Computed values

amorphous InGaZnO4 cooled from the melt at 270 K/ps, Zn atom (bonded to 4 O at 1.95 to 2.05 Å), defect-free quenched configuration #5 by LAK on r2SCAN geometries (remark: such values missed their lab check; a learned potential made the glass) -> quadrupole coupling C_Q of ⁶⁷Zn 21.2 MHz